amorphous phase of In-Ga-Zn-O with 2:1:2 cation stoichiometry, O atom (of a hydroxyl; neighbours In at 2.16 Å (which has 6 O), In at 2.31 Å (6 O); H at 0.969 Å; 0.97 Å from the defect) at interstitial H (charge +1; as a hydroxyl; nearest metals In at 2.6 Å, In at 2.7 Å, Zn at 2.7 Å, Zn at 2.8 Å and Zn at 3.0 Å) by r2SCAN with half a core hole (remark: such values missed their lab check; a learned potential made the glass) => chemical shift of the O K absorption edge onset vs. the same atom with the defect absent 2.08 eV, O K-edge NEXAFS centroid shift referenced to the same atom without the defect 1.26 eV
amorphous InGaO_x (In/Ga = 3/1), O atom (of a hydroxyl; neighbours Ga at 2.12 Å (which has 5 O), In at 2.23 Å (5 O), In at 2.25 Å (5 O); H at 0.989 Å; 0.99 Å from the defect) at interstitial H (charge +1; as a hydroxyl; nearest metals In at 2.4 Å, Ga at 2.6 Å, In at 2.7 Å, In at 2.9 Å and Ga at 3.2 Å) by r2SCAN with half a core hole (remark: such values missed their lab check; a learned potential made the glass) => chemical shift of the O K absorption edge onset vs. the same atom with the defect absent 1.99 eV, O K-edge NEXAFS centroid shift referenced to the same atom without the defect 1.19 eV
amorphous In-Ga-Zn oxide (In:Ga:Zn = 10:1:1), O atom (neighbours In at 2.07 Å (which has 5 O), In at 2.12 Å (5 O), In at 2.16 Å (5 O); 2.6 Å from the defect) at an O vacancy (charge +2; the missing O was bonded to 3 In and 1 Zn; nearest metals Zn at 2.3 Å, In at 2.3 Å, In at 2.4 Å, In at 2.7 Å and Zn at 3.1 Å) by LAK with a full core hole on r2SCAN geometries (remark: such values missed their lab check; a learned potential made the glass) => chemical shift of the O K absorption edge onset vs. the same atom with the defect absent 0.08 eV, O K-edge NEXAFS centroid shift referenced to the same atom without the defect 0.20 eV
amorphous phase of In-Ga-Zn-O with 1:1:4 cation stoichiometry, O atom (neighbours Ga at 1.81 Å (which has 4 O), Zn at 1.94 Å (4 O), Ga at 1.98 Å (4 O); 2.94 Å from the defect) at an O vacancy (charge 0; the missing O was bonded to 1 In, 1 Ga and 2 Zn; nearest metals Ga at 1.6 Å, Zn at 1.7 Å, In at 2.4 Å, Zn at 2.6 Å and Zn at 3.3 Å) by r2SCAN with half a core hole (remark: such values missed their lab check; a learned potential made the glass) => chemical shift of the O K absorption edge onset vs. the same atom with the defect absent -0.78 eV, O K-edge NEXAFS centroid shift referenced to the same atom without the defect -0.15 eV
am-InGaZnO4, O atom (of a hydroxyl; neighbours Ga at 1.92 Å (which has 4 O), In at 2.21 Å (6 O), Zn at 2.29 Å (5 O); H at 0.982 Å; 0.98 Å from the defect) at interstitial H (charge +1; as a hydroxyl; nearest metals Zn at 2.2 Å, Ga at 2.3 Å, In at 2.4 Å, In at 2.6 Å and Zn at 2.7 Å) by r2SCAN with half a core hole (remark: such values missed their lab check; a learned potential made the glass) => chemical shift of the O K absorption edge onset vs. the same atom with the defect absent 2.28 eV, O K-edge NEXAFS centroid shift referenced to the same atom without the defect 1.27 eV
amorphous phase of In-Ga-Zn-O with 1:3:6 cation stoichiometry, O atom (neighbours Ga at 1.82 Å (which has 4 O), Ga at 1.84 Å (4 O), Zn at 2.12 Å (4 O); 2.24 Å from the defect) at an O vacancy (charge +2; the missing O was bonded to 1 Ga and 3 Zn; nearest metals Zn at 1.9 Å, Zn at 2.4 Å, Ga at 2.8 Å, Zn at 3.0 Å and Zn at 3.1 Å) by r2SCAN with half a core hole (remark: such values missed their lab check; a learned potential made the glass) => chemical shift of the O K absorption edge onset vs. the same atom with the defect absent -0.32 eV, O K-edge NEXAFS centroid shift referenced to the same atom without the defect -0.49 eV
amorphous phase of In-Ga-Zn-O with 4:2:3 cation stoichiometry, O atom (neighbours Ga at 1.93 Å (which has 4 O), Zn at 1.94 Å (3 O), Zn at 2.00 Å (4 O), Zn at 2.16 Å (4 O); 2.61 Å from the defect) at an O vacancy (charge +2; the missing O was bonded to 2 In and 2 Zn; nearest metals Zn at 2.3 Å, In at 2.5 Å, Zn at 2.6 Å, In at 3.1 Å and In at 3.3 Å) by r2SCAN with a full core hole (remark: such values missed their lab check; a learned potential made the glass) => chemical shift of the O K absorption edge onset vs. the same atom with the defect absent -0.24 eV, O K-edge NEXAFS centroid shift referenced to the same atom without the defect -0.14 eV
amorphous phase of In-Ga-Zn-O with 3:1:1 cation stoichiometry, O atom (neighbours In at 2.11 Å (which has 5 O), In at 2.14 Å (6 O), In at 2.18 Å (6 O), In at 2.31 Å (4 O); 2.59 Å from the defect) at an O vacancy (charge 0; the missing O was bonded to 4 In; nearest metals In at 1.9 Å, In at 2.0 Å, In at 2.6 Å, In at 2.6 Å and In at 3.6 Å) by r2SCAN with a full core hole (remark: such values missed their lab check; a learned potential made the glass) => chemical shift of the O K absorption edge onset vs. the same atom with the defect absent -0.11 eV, O K-edge NEXAFS centroid shift referenced to the same atom without the defect 0.10 eV
amorphous phase of In-Ga-Zn-O with 3:1:2 cation stoichiometry, O atom (neighbours Ga at 1.87 Å (which has 4 O), Zn at 1.98 Å (4 O), Zn at 1.99 Å (4 O), In at 2.54 Å (4 O); 3.35 Å from the defect) at an O vacancy (charge 0; the missing O was bonded to 2 In and 1 Ga; nearest metals Ga at 1.5 Å, In at 1.8 Å, In at 2.5 Å, Ga at 3.4 Å and Zn at 3.5 Å) by r2SCAN with a full core hole (remark: such values missed their lab check; a learned potential made the glass) => chemical shift of the O K absorption edge onset vs. the same atom with the defect absent -0.53 eV, O K-edge NEXAFS centroid shift referenced to the same atom without the defect 0.10 eV
amorphous In-Ga-Zn oxide (In:Ga:Zn = 2:1:1), O atom (neighbours Ga at 2.03 Å (which has 5 O), In at 2.03 Å (4 O), In at 2.14 Å (5 O), In at 2.39 Å (7 O); 2.75 Å from the defect) at an O vacancy (charge +2; the missing O was bonded to 3 In and 1 Zn; nearest metals In at 2.4 Å, Zn at 2.5 Å, In at 2.6 Å, In at 2.6 Å and In at 3.4 Å) by r2SCAN with half a core hole (remark: such values missed their lab check; a learned potential made the glass) => chemical shift of the O K absorption edge onset vs. the same atom with the defect absent -0.06 eV, O K-edge NEXAFS centroid shift referenced to the same atom without the defect -0.21 eV
amorphous phase of In-Ga-Zn-O with 1:2:1 cation stoichiometry, O atom (neighbours In at 2.05 Å (which has 5 O), In at 2.11 Å (5 O), In at 2.14 Å (4 O); 3.02 Å from the defect) at an O vacancy (charge 0; the missing O was bonded to 1 In and 2 Ga; nearest metals In at 1.6 Å, Ga at 1.7 Å, Ga at 2.9 Å, In at 3.1 Å and Zn at 3.4 Å) by LAK with a full core hole on r2SCAN geometries (remark: such values missed their lab check; a learned potential made the glass; includes a lasting rearrangement of the glass) => chemical shift of the O K absorption edge onset vs. the same atom with the defect absent -0.48 eV, O K-edge NEXAFS centroid shift referenced to the same atom without the defect 0.17 eV
amorphous phase of In-Ga-Zn-O with 1:1:2 cation stoichiometry, hydroxyl's O at interstitial H (charge +1) by r2SCAN with a full core hole (remark: such values missed their lab check; a learned potential made the glass; some sites include a lasting rearrangement of the glass) => O K-edge XANES onset energy shift with respect to the same atom in the defect-free host, averaged over the 3 sites where the absorber is bonded to 1 Ga and 1 Zn 1.77 eV, O K-edge XANES onset energy shift with respect to the same atom in the defect-free host, averaged over the 4 sites where the absorber is bonded to 2 In and 1 Zn 1.90 eV, O K-edge XANES onset energy shift with respect to the same atom in the defect-free host, averaged over the 3 sites where the absorber is bonded to 1 In and 2 Zn 1.97 eV, mean O K-edge XAS centroid shift over 16 sites, relative to the same atom in the defect-free structure 0.89 eV, O K-edge absorption centroid shift relative to the same atom without the defect, minimum over 16 sites 0.33 eV, shift of the intensity-weighted mean energy of the oxygen K-edge absorption from the same atom's defect-free value, maximum over 16 sites 1.24 eV
amorphous In-Zn oxide (In:Zn = 1:3), O atom (neighbours Zn at 1.95 Å (which has 4 O), Zn at 2.07 Å (4 O), Zn at 2.08 Å (4 O), In at 2.11 Å (5 O); 2.44 Å from the defect) at an O vacancy (charge 0; the missing O was bonded to 3 In and 1 Zn; nearest metals In at 2.0 Å, In at 2.0 Å, In at 2.7 Å, Zn at 2.7 Å and Zn at 2.9 Å) by r2SCAN with half a core hole (remark: such values missed their lab check; a learned potential made the glass; it may ionize in a larger cell) => chemical shift of the O K absorption edge onset vs. the same atom with the defect absent -0.18 eV, O K-edge NEXAFS centroid shift referenced to the same atom without the defect -0.37 eV
am-In2O3, O atom (neighbours In at 2.08 Å (which has 4 O), In at 2.19 Å (4 O), In at 2.24 Å (5 O), In at 2.29 Å (7 O); 2.55 Å from the defect) at an O vacancy (charge 0; the missing O was bonded to 3 In; nearest metals In at 1.8 Å, In at 1.8 Å, In at 2.5 Å, In at 3.4 Å and In at 3.7 Å) by r2SCAN with half a core hole (remark: such values missed their lab check; a learned potential made the glass) => chemical shift of the O K absorption edge onset vs. the same atom with the defect absent -0.74 eV, O K-edge NEXAFS centroid shift referenced to the same atom without the defect -0.31 eV
amorphous phase of In-Ga-Zn-O with 4:1:1 cation stoichiometry, O atom (of a hydroxyl; neighbours In at 2.22 Å (which has 6 O), In at 2.28 Å (5 O), In at 2.30 Å (5 O); H at 1.007 Å; 1.01 Å from the defect) at interstitial H (charge +1; as a hydroxyl; nearest metals In at 2.7 Å, Ga at 2.7 Å, In at 2.7 Å, In at 2.8 Å and In at 2.9 Å) by LAK with a full core hole on r2SCAN geometries (remark: such values missed their lab check; a learned potential made the glass) => chemical shift of the O K absorption edge onset vs. the same atom with the defect absent 2.04 eV, O K-edge NEXAFS centroid shift referenced to the same atom without the defect 1.04 eV
amorphous phase of In-Ga-Zn-O with 5:1:3 cation stoichiometry, O atom (neighbours In at 2.07 Å (which has 5 O), In at 2.09 Å (6 O), In at 2.20 Å (6 O); 3.6 Å from the defect) at an O vacancy (charge 0; the missing O was bonded to 2 In, 1 Ga and 1 Zn; nearest metals In at 1.6 Å, In at 2.0 Å, Zn at 2.5 Å, Ga at 2.8 Å and Zn at 3.6 Å) by r2SCAN with half a core hole (remark: such values missed their lab check; a learned potential made the glass) => chemical shift of the O K absorption edge onset vs. the same atom with the defect absent -0.66 eV, O K-edge NEXAFS centroid shift referenced to the same atom without the defect 0.07 eV
amorphous InZnO_x (In/Zn = 1/1), O atom (neighbours In at 2.09 Å (which has 5 O), In at 2.19 Å (6 O), In at 2.28 Å (6 O), In at 2.34 Å (5 O); 2.37 Å from the defect) at an O vacancy (charge +2; the missing O was bonded to 3 In and 1 Zn; nearest metals Zn at 2.1 Å, In at 2.2 Å, In at 2.5 Å, In at 2.7 Å and Zn at 3.4 Å) by LAK with a full core hole on r2SCAN geometries (remark: such values missed their lab check; a learned potential made the glass) => chemical shift of the O K absorption edge onset vs. the same atom with the defect absent -0.28 eV, O K-edge NEXAFS centroid shift referenced to the same atom without the defect -0.01 eV
amorphous phase of In-Ga-Zn-O with 5:1:6 cation stoichiometry, O atom (neighbours Zn at 1.94 Å (which has 5 O), In at 2.04 Å (6 O), In at 2.18 Å (4 O); 3.98 Å from the defect) at an O vacancy (charge 0; the missing O was bonded to 2 In, 1 Ga and 1 Zn; nearest metals Ga at 1.6 Å, In at 1.8 Å, Zn at 2.3 Å, In at 2.7 Å and In at 3.5 Å) by r2SCAN with a full core hole (remark: such values missed their lab check; a learned potential made the glass) => chemical shift of the O K absorption edge onset vs. the same atom with the defect absent -0.17 eV, O K-edge NEXAFS centroid shift referenced to the same atom without the defect 0.06 eV
am-Ga2O3, O atom (of a hydroxyl; neighbours Ga at 1.90 Å (which has 5 O), Ga at 2.01 Å (6 O); H at 0.969 Å; 0.97 Å from the defect) at interstitial H (charge +1; as a hydroxyl; nearest metals Ga at 2.3 Å, Ga at 2.6 Å, Ga at 2.7 Å, Ga at 2.8 Å and Ga at 2.9 Å) by LAK with a full core hole on r2SCAN geometries (remark: such values missed their lab check; a learned potential made the glass; includes a lasting rearrangement of the glass) => chemical shift of the O K absorption edge onset vs. the same atom with the defect absent 1.39 eV, O K-edge NEXAFS centroid shift referenced to the same atom without the defect 0.55 eV
amorphous phase of In-Ga-Zn-O with 1:3:2 cation stoichiometry, O atom (of a hydroxyl; neighbours Ga at 1.97 Å (which has 4 O), Zn at 2.00 Å (4 O), Zn at 2.08 Å (4 O); H at 1.013 Å; 1.01 Å from the defect) at interstitial H (charge +1; as a hydroxyl; nearest metals Ga at 2.5 Å, Zn at 2.6 Å, Zn at 2.6 Å, Zn at 2.7 Å and Zn at 2.7 Å) by r2SCAN with half a core hole (remark: such values missed their lab check; a learned potential made the glass) => chemical shift of the O K absorption edge onset vs. the same atom with the defect absent 2.16 eV, O K-edge NEXAFS centroid shift referenced to the same atom without the defect 1.46 eV